At the HSE06 on r2SCAN geometries level, an O atom (bonded to 1 In, 1 Ga and 1 Zn; 3.79 Å from the defect) at interstitial H (charge -1; as H on metal; nearest metals Ga at 1.6 Å, Zn at 2.1 Å, Ga at 2.7 Å, Ga at 3.1 Å and Ga at 3.2 Å) in amorphous In-Ga-Zn oxide (In:Ga:Zn = 1:2:1) (remark: such values missed their lab check; a learned potential made the glass; usually not the lowest form at this charge; includes a lasting rearrangement of the glass) shows a quadrupole coupling C_Q of ¹⁷O of 5.78 MHz.